Simulation summary

acetylacetone (enol) adsorbed on fluorinated β-Ga2O3(010), with 2.9 terminal F and 8.7 bridging F per nm², non-dissociative adsorption, θ = 0.73 nm⁻² by r²SCAN+rVV10 (remark: the surface is metastable, as it has a lower form) => shortest bond from adsorbate O to surface Ga 1.93 Å, min. d(H···F), H-bond with the adsorbed molecule's O-H as the donor 1.96 Å
OH on the bare GaAs(110) surface, non-dissociative adsorption, θ = 0.74 nm⁻² by r²SCAN+rVV10 => shortest bond from adsorbate O to surface Ga 1.80 Å, maximum adsorption-induced O–H bond length change -0.009 Å